Computed values

Task: estimate the r²SCAN molecular dynamics result for the recoil ejection of N from the surface of β-Si3N4(0001) surface with 6.0 NH2/nm² and 6.0 NH/nm² (kick along the outward normal to the N atom, which has 3 N-Si bonds to the surface and lies 2.10 Å below the highest atom, 1.50 nm² cell at 0 K, one trajectory after a recoil of 13.11 eV, the departing fragment being the kicked atoms with any ligands that hung on them, less any that have broken away).
Answer: greatest force pulling the departing fragment back 9.30 eV/Å and rise of the departing fragment at the greatest force 1.16 Å

Task: estimate the r²SCAN molecular dynamics result for the recoil ejection of Cu from the surface of initially adsorbate-free Cu(111) slab with H added at an areal density of 6.1 nm⁻² (kick along the outward normal to the Cu atom, which has 9 Cu-Cu and 2 Cu-H bonds to the surface and lies 0.94 Å below the highest atom, 0.66 nm² cell at 0 K, one trajectory after a recoil of 5.279 eV, the departing fragment being the kicked atoms with any ligands that hung on them, less any that have broken away).
Answer: greatest force pulling the departing fragment back 2.24 eV/Å and rise of the departing fragment at the greatest force 2.55 Å

Task: estimate the r²SCAN molecular dynamics result for the recoil ejection of H from the surface of rearranged form of amorphous SiO2 with free OH, then modified (added HCl: 2.8 per nm²) (kick along the outward normal to the H atom and not to its ligands, which has 1 H-Cl bond to the surface or its ligands and lies 0.90 Å below the highest atom, 1.45 nm² cell at 0 K, one trajectory after a recoil of 4.935 eV, the departing fragment being the kicked atoms with any ligands that hung on them, less any that have broken away) (remark: a learned potential made the glass).
Answer: greatest force pulling the departing fragment back 1.32 eV/Å and rise of the departing fragment at the greatest force 0.04 Å